DFT results

Calculations on the aqueous etch step in which HF breaks the Si-O bond of the Zr-silicate cluster SiF₃-OZr(OH)₃ (associative pathway, 3 additional explicit waters, etchant concentration 1 mol/L) with ωB97M-V/C-PCM//B3LYP-D4 (remark: this method missed its lab check; the metal has fewer neighbors than in many solids, so may react far more easily than its film; the metal may hold too few waters; forms with a further bridge, which can be much lower, were left out) yield a maximum Gibbs energy rise from the reactants or any minimum to a later transition state at 25 °C of 42.1 kJ mol⁻¹ and a log10 of the per-bond transition state theory rate in s⁻¹ at 25 °C in 1 M etchant of 5.4.
Calculations on Si on Hf's site next to W on Hf's site in monoclinic HfO2 in P21/c (charge +1, spin 1/2, about C1 symmetry, nucleus: Hf with 7 O at 2.06 to 2.28 Å, 3.43 Å from the atom with the most spin) with r2SCAN on HSE06 geometries (remark: hardly checked against measurements for such a metal; the isotropic part lacks core polarization) yield an isotropic hyperfine coupling constant of ¹⁷⁷Hf of 25.4 MHz and a ¹⁷⁷Hf dipolar HFC A_dip (A∥ = A_iso + 2A_dip) of 0.57 MHz.
Calculations on the gas-phase dissociation YCl2(NEt2)⁺ → YCl(NEt2) + Cl⁺ with ωB97M-V//ωB97X-D3(BJ) (remark: not checked against measurements) yield an E_diss at 0 K of 10.87 eV.
Calculations on the (Al_Ga–Fe_Ga) defect complex in monoclinic Ga₂O₃ (charge 0, spin 5/2, on the Ga site with 6 O at a mean 2.00 Å and the Ga site with 6 O at a mean 2.00 Å, about C1 symmetry, nucleus: Fe with 6 O at 1.96 to 2.14 Å, part of the defect and with the most spin) with r2SCAN on HSE06 geometries (remark: transition-metal guests' couplings missed their lab check; the orbital term is left out, and may be large) yield an isotropic ⁵⁷Fe hyperfine coupling constant A_iso of -16.5 MHz and an anisotropic ⁵⁷Fe hyperfine coupling constant b (A∥ = a + 2b) of 0.12 MHz.
Calculations on C₂H₂(ads) → 2 CH(ads) on Rh(100) with r2SCAN+rVV10//rev-vdW-DF2 (remark: the same calculation in rev-vdW-DF2 missed its lab check) yield a forward activation barrier from the adsorbed reactant of 1.19 eV and a transition-state energy relative to the gas-phase reactant of -2.47 eV.
With DD-r2SCAN, we obtain for a vanadium dopant on a Sn site in rutile SnO₂ in P4₂/mnm, No. 136 (most stable configuration of each charge state) (remark: not checked against measurements) a defect relaxation volume in charge state +1 at EF = E_VBM of -8.1 Å3, a defect relaxation volume in charge state +1 at EF = E_CBM of 0.5 Å3, a gradient of formation energy against tensile biaxial strain, (001) plane, charge +1, p-type limit (EF at VBM) of 107 meV/% and a linear coefficient of E_f(ε) for uniaxial stress in the [100] direction, ε > 0 in tension, charge state +1, εF at the VBM of 21 meV/%.
Calculations on an ordered alloy with arsenic at a site fraction x = 1/16 on the germanium sublattice of Ge in Fd3̄m, No. 227 (Ge₁₅As (F4̄3m), uncharged cell, stretched in the [111] direction with all other strains free to relax) with DFT-r2SCAN yield a true tensile stress at 1% strain of 0.93 GPa, a true tensile stress at 2.5% strain of 2.52 GPa, a true tensile stress at 5% strain of 5.00 GPa, a true tensile stress at 7.5% strain of 7.28 GPa, a true tensile stress at 10% strain of 9.27 GPa and a true tensile stress at 12.5% strain of 11.0 GPa.
Calculations on Nb on Pd's site at the 1/2⟨110⟩ edge dislocation in Pd in Fm-3m (Burgers vector 1/2⟨110⟩, line along ⟨112⟩, glide plane (111), one defect per 9.5 Å of line) with DFT-PBEsol yield a dNN(Nb) in the bulk of 2.72 Å and a Löwdin charge of Nb in the bulk of 0.33 e.
With RPBE, we obtain for CoSi₂ in Fm3̄m, No. 225 (fluorite, sheared on the (111) plane in the [112̄] direction, all other stresses relaxed to zero) (remark: not checked against measurements; in r2SCAN an instability sets in before the peak) a critical engineering shear strain at the stress peak of 31.5 %.
With DFT-PBEsol, we obtain for the band of the bend of OH bonded to Ga and In (one mode per cell) at the reacting site after the step O-H* + O-SiMe2(NMe2)* → (O)2SiMe2* + HNMe2 (earlier: SiMe2(NMe2)2 binds at O-H and loses NMe2 as HNMe2) on amorphous InGaZnO4 with 6.9 OH per nm² (1.2 nm² cell) (remark: not checked against measurements; one small patch, and a learned potential made the glass; the product may have lower forms; rough, from few k-points) an IIR per cell (in-plane, x + y) of 53 km/mol.
Calculations on an O atom (bonded to 2 In and 1 Zn; 3.08 Å from the defect) at an O vacancy (charge +2; the missing O was bonded to 2 Ga and 1 Zn; nearest metals Ga at 1.8 Å, Zn at 1.9 Å, Ga at 2.7 Å, Ga at 2.7 Å and Ga at 3.4 Å) in amorphous multicomponent oxide with In, Ga and Zn cations in a mole ratio of 2:1:1 with LAK on r2SCAN geometries (remark: such values missed their lab check; a learned potential made the glass) yield a C_Q(¹⁷O) of 4.26 MHz.
Calculations on an O atom (bonded to 1 In and 2 Ga; 3.00 Å from the defect) at an O vacancy (charge 0; the missing O was bonded to 2 Ga and 1 Zn; nearest metals Ga at 1.5 Å, Ga at 1.6 Å, Zn at 1.9 Å, Ga at 3.5 Å and Zn at 3.5 Å) in amorphous multicomponent oxide with In, Ga and Zn cations in a mole ratio of 1:3:2 with DFT-r2SCAN (remark: not checked against measurements; a learned potential made the glass; with the core hole its sign may differ) yield an initial-state contribution to the O 1s binding energy shift from the average over O atoms in the defect-free film of 0.36 eV and an O 1s BE shift (initial state only, same atom, defective minus pristine) of -0.16 eV.
Calculations on NiSi₂ in Fm3̄m, No. 225 (fluorite, sheared on the (111) plane in the [112̄] direction, all other stresses relaxed to zero) with DFT-r2SCAN yield a strain energy at 21% shear strain of 85.5 meV per atom, a strain energy at 23.8% shear strain of 113.8 meV per atom, a strain energy at 24.5% shear strain of 121.4 meV per atom, a strain energy at 25.4% shear strain of 130.1 meV per atom, a strain energy at 26.2% shear strain of 138.1 meV per atom and a strain energy at 28% shear strain of 152.8 meV per atom.
With DFT-HSE06, we obtain for oxygen vacancy (V_O) close to the interface between amorphous Al₂O₃ and amorphous SiO₂ (site in the amorphous Al₂O₃ film, 3.2 Å off interface 2, CN = 3 (Al)) (remark: one site in one model; not converged with the cell's size; this method missed its lab check) a U_eff = E(q+1) + E(q−1) − 2E(q) at q = 0 of 2.56 eV.
With r2SCAN with semicore states, we obtain for an O atom (bonded to 3 Ga at 1.82 to 1.93 Å) (the lower in coupling of 2 such) in amorphous oxide of Ga and Zn in the atomic ratio 5:1 (non-defective cell, melt-quench realization 3) (remark: such values missed their lab check; a learned potential made the glass; the sign means little, as η is near 1) a C_Q(¹⁷O) of 4.49 MHz.
Calculations on an N atom (bonded to 2 C and W) of intact adsorbed W(NtBu)2(NMe2)2 on bare Ru(0001) (coverage 0.63 per nm²) with r2SCAN ΔSCF on r2SCAN+rVV10 geometries (remark: its lab check passed, but had no case like this; partly dissociated, with a bond stretched by over 18%; at best metastable, as a reacted form is lower) yield a N 1s core-level binding energy relative to EF (calibrated against one experimental peak) of 398.07 eV.
With rev-vdW-DF2, we obtain for SiH₂Cl₂/Si-terminated NbSi₂(101̄2) with an F precoverage of 16.3 nm⁻² (1.53 nm² surface supercell) (remark: this method missed its lab check on clean surfaces; the surface itself rearranges; the layer rearranges into a lower form than its reference; it may split as it lands; an adsorbed state may be short-lived; may include a further rebuilding of the surface; it binds differently on the clean surface) a change in adsorbate binding energy from the clean surface (positive = weakened, negative = strengthened) of 0.56 eV.
With PBEsol ΔSCF on HSE06 geometries, we obtain for an N atom (bonded to 4 Ga at 1.95 to 1.97 Å; 3.2 Å from the defect's centre; 3.5 Å into the GaN from the interface) at an N vacancy (charge 0; spin moment 1 μB; 4.4 Å into the GaN from the interface) in a stack of SiO2 on GaN(1-100) (remark: atoms' shifts narrowly missed their lab check; one small model of the interface; the mean of any spin-split line) a ΔBE (N 1s, same atom, with defect minus without) of -0.18 eV.
Calculations on the Mo(110)/w-Al₀.₆₇Sc₀.₃₃N(0001)/Mo(110) capacitor in short circuit (8 cation planes thick, ordered alloy with zigzag chains of the rarer cation, bcc Mo strained to fit the film, abrupt single-domain model, with 1/3 N removed and 1/3 O added for each outermost cation at its top interface, polarized away from the top interface) with RPBE on r2SCAN+rVV10 geometries (remark: not checked against measurements) yield a top-interface CBO shift from the stoichiometric-interface value of 0.01 eV.
Calculations on a Ta_Zr center in rock-salt ZrN in Fm3̄m, No. 225 with DFT-r2SCAN (remark: not checked against measurements) yield a slope of the defect formation energy versus biaxial strain in the (001) plane (tensile positive) of 87 meV/% and a dE_f/dε (uniaxial stress ∥ [100], tensile ε > 0) of 36 meV/%.
Calculations on tetragonal (P4mm) PbZr₀.₅Ti₀.₅O₃(001) sandwiched between short-circuited Ir(001) electrodes (16 cation planes thick, ending in (Zr,Ti)O2 below and PbO above, ordered alloy, fcc Ir strained to fit the film, abrupt single-domain model, polarized toward the top interface) with PBEsol with a finer k-mesh on r2SCAN+rVV10 geometries (remark: the same calculation in HSE06 missed its lab check) yield a Φn (P pointing away from the interface) of 0.97 eV, a conduction-band offset from the electrode Fermi level (P toward the interface) of 1.17 eV, a Φp (P pointing away from the interface) of 1.42 eV and a depth of the valence-band maximum below the electrode Fermi level (P toward the interface) of 1.21 eV.
Calculations on a single Cr adatom on bare TaC(100) with r2SCAN+rVV10 yield a shortest distance to an C atom at the transition state of the lowest-barrier hop of 2.47 Å, an adatom z coordinate at the saddle point of the easiest hop, with the clean surface's topmost atom at z = 0 of 1.99 Å, a net Bader charge at the saddle point of the lowest-energy hopping path of 0.36 e and an absolute Hirshfeld spin moment of the adatom at the saddle point of the easiest hop of 4.56 μ_B.
With DFT-r2SCAN, we obtain for O-deficient, Na-doped monoclinic HfO₂ (P21/c), 6.25% of cation sites holding Na and 4.69% of O sites empty for charge neutrality (zero external stress, random alloy modelled by one Hf₃₀Na₂O₆₁ SQS) (remark: not checked against measurements) a direction-averaged optical permittivity of 4.36.
Calculations on Ge on Si's site next to interstitial H in β-Si3N4 in P63/m (net spin 1 μB at charge 0 and 0 μB at charge -1) with DD-r2SCAN (remark: it has rearranged away from the named sites; one charge is never the lowest (negative U)) yield a transition level ε(0/-) measured from the VBM of 2.99 eV and a transition level ε(0/-) measured down from the CBM of 3.96 eV.
With r2SCAN+rVV10, we obtain for the etch step *ZrF + HF(g) → *ZrF-F + H (on 1 O), where F is shared with Zr (HF splitting its H-F bond; once the site has reacted with 1 HF) on clean monoclinic ZrO₂(1̄11) surface (surface unit cell of 1.33 nm²) (remark: not checked against measurements; a higher saddle may lie on the way; the saddle covers only a later part of the step; the saddle covers only part of the step) an Eb,rev of 0.07 eV.
Calculations on Ga at the Σ9 symmetric tilt boundary with GB plane (114) and tilt axis [11̄0] in bcc Mo (most stable solute configuration, Γ = 1/0.84 atoms/nm²) with DFT-r2SCAN yield a distance between the gallium solute and its closest molybdenum neighbor of 2.58 Å, a net Bader charge of the Ga solute of -0.51 e and a Voronoi volume of the Ga solute of 14.8 Å3.
With r2SCAN+rVV10, we obtain for the reaction O-Si(NCO)3* + H2O → O-Si(NCO)2(OH)* + HNCO (co-reactant's ligand exchange; following O-H* + Si(NCO)4 → O-Si(NCO)3* + HNCO; the grafted Si is bonded to one O of the surface) on a-SiO₂ slab with a surface OH concentration of 4.1 per nm² (1.45 nm² surface cell) (remark: one patch of a glass that a learned potential made) a lower limit of the transition-state imaginary vibrational frequency of 985 cm^-1.
Calculations on an Ir_Ga center in zinc-blende GaAs (defect charge +1, spin magnetic moment 1 μB) with DFT-r2SCAN (remark: rough, as its electronic state depends on the k-points) yield an off-centre shift of iridium relative to the lattice site of 0.04 Å.
Calculations on CF₃CHO/Ir(100) with rev-vdW-DF2 yield a C–F bond length in the adsorbate of 1.35 Å.
Calculations on interstitial Mn in amorphous InGaZnO₄ (q = +3 e, averaged over the simulation cells) with DD-PBE0 on r2SCAN geometries (remark: not checked against measurements; a learned potential made the glass; a lower path may be missing) yield an activation barrier for moving 10 Å from the ground-state site of 3.07 eV.
With transition-state theory on HSE06-D3(BJ)//r2SCAN+rVV10, we obtain for the etch step Cl2(g) → Cl (held as an anion, near the surface but with no covalent bond to it) + Cl (on the site's own Si and its neighbour Si), with the surface's Si-Si (the named bond) parted (the first reaction of Cl2 near the Si-Si dimer bond of (*Si)2(*SiCl)SiCl; biaxially strained by -2%) on Cl-terminated Si(100)-(2×1) (one Cl per dimer atom) (1.14 nm² supercell) (remark: r2SCAN+rVV10 missed its lab check on barriers; another bond may react more easily) a log10(r/s⁻¹) for barrier crossing per vacant site from the gas at 1 Torr and 25 °C of -10.3, a log10(r/s⁻¹) for barrier crossing per vacant site from the gas at 1 Torr and 250 °C of -4.8, a log10(r/s⁻¹) for barrier crossing per vacant site from the gas at 1 Torr and 600 °C of -1.8, a log10(k/s⁻¹) for barrier crossing from the adsorbed state at 25 °C of -3.3 and a log10(k/s⁻¹) for barrier crossing from the adsorbed state at 250 °C of 3.1.
Calculations on an In atom (bonded to 5 O; 3.94 Å from the defect) at an O vacancy holding one H (charge +1; as H on metal; the missing O was bonded to 2 In and 1 Ga; nearest metals In at 1.9 Å, Ga at 2.0 Å, In at 2.5 Å, In at 3.4 Å and In at 3.4 Å) in amorphous oxide of In and Ga in the atomic ratio 2:1 with HSE06 on r2SCAN geometries (remark: such values missed their lab check, which had only other elements; a learned potential made the glass) yield a ¹¹⁵In NQCC (C_Q) of 127 MHz.